We ran r²SCAN on K4V2O7 (P2_12_12_1, #19) and found that its rigidity modulus is 15 GPa and its Young modulus is 39 GPa.
We ran r2SCAN+rVV10 on Li3Cd28VSe32 (P-42m) and found that its rigidity modulus is 13 GPa and its Young modulus is 35 GPa.
We ran r²SCAN on Zr10ON10 (P3, #143) and found that its rigidity modulus is 134 GPa and its Young modulus is 336 GPa.
We ran r²SCAN on CsK3LaBi3S8 (R32) and found that its rigidity modulus is 19 GPa and its Young modulus is 45 GPa.
When Y4V3SiO16 (Cm, #8) is calculated with r2SCAN+U, the rigidity modulus is 51 GPa and the Young modulus is 137 GPa.
When HfZr4N4 (I4/m, #87) is calculated with r²SCAN, the rigidity modulus is 123 GPa and the Young modulus is 312 GPa.
We ran r²SCAN on Mg5CdSn6As12 (I-4, #82) and found that its rigidity modulus is 25 GPa and its Young modulus is 65 GPa.
We ran r²SCAN on Y4Al3Cr3F30 (R-3) and found that its rigidity modulus is 29 GPa and its Young modulus is 57 GPa.
When cubic double perovskite Ba2ScTaO6 is calculated with r²SCAN, the rigidity modulus is 103 GPa and the Young modulus is 255 GPa.
When LiGa2AsS2 (I-4m2, #119) is calculated with r2SCAN+rVV10, the rigidity modulus is 30 GPa and the Young modulus is 77 GPa.
When Sm4Re3Al5 (C222_1, #20) is calculated with GGA-PBEsol, the rigidity modulus is 55 GPa and the Young modulus is 140 GPa.
We ran r²SCAN on RbHf6N8 (P2/m, #10) and found that its rigidity modulus is 56 GPa and its Young modulus is 143 GPa.
We ran r²SCAN on Ni3Pt7B (Cmcm) and found that its rigidity modulus is 50 GPa and its Young modulus is 139 GPa.
When TiCd3 (P6_3/mmc, #194) is calculated with r²SCAN, the rigidity modulus is 20 GPa and the Young modulus is 56 GPa.
When LiCa2IBr2ClF (P21/m) is calculated with r2SCAN+rVV10, the rigidity modulus is 11 GPa and the Young modulus is 29 GPa.
When Cu3SnS4 (I-42m) is calculated with r²SCAN, the rigidity modulus is 29 GPa and the Young modulus is 78 GPa.
We ran r²SCAN on TiV2N3 (P-3m1, #164) and found that its rigidity modulus is 187 GPa and its Young modulus is 456 GPa.
When Hf2InB2 (P-6m2, #187) is calculated with r²SCAN, the rigidity modulus is 118 GPa and the Young modulus is 283 GPa.
We ran r2SCAN+rVV10 on Li5Bi4S9 (I4/mmm) and found that its rigidity modulus is 31 GPa and its Young modulus is 78 GPa.
We ran r²SCAN on Cu (Fm-3m, #225) and found that its rigidity modulus is 58 GPa and its Young modulus is 154 GPa. Experiment gives it a shear modulus of 44 GPa (fcc) and a Young's modulus of 120 GPa (hard drawn).
When LiMn2Si2Te6 (P-31c) is calculated with r²SCAN, the rigidity modulus is 19 GPa and the Young modulus is 49 GPa.
When Sr2PBr (R-3m) is calculated with r2SCAN+rVV10, the rigidity modulus is 22 GPa and the Young modulus is 55 GPa.
We ran r²SCAN on SrPb2Cd2S3F4 (C2) and found that its rigidity modulus is 22 GPa and its Young modulus is 57 GPa.
We ran r²SCAN on Ac4SbSi2O8F (P2_1/m, #11) and found that its rigidity modulus is 41 GPa and its Young modulus is 108 GPa.